Simulation summary

| formula | space group | system | functional | result |
|---|---|---|---|---|
| Ta<sub>3</sub>W<sub>3</sub>Ti<sub>2</sub> | No. 71 | 4 GPa | r2SCAN meta-GGA | DOS within ~0.2 eV of E<sub>F</sub> 0.985 states/eV per atom |
| CoRu2Au | P4/mmm | - | DFT (PBEsol) | cell volume per atom 13.4 Å³ per atom |
| VNb | No. 25 | - | PET-OMat-S (machine-learned potential) | lowest Γ-point phonon frequency excluding acoustic modes (imaginary reported as negative) 99.75 cm^-1 |
| IrRu<sub>6</sub> | No. 166 | - | HSE06 hybrid DFT | cell volume per atom 13.4 Å³ per atom |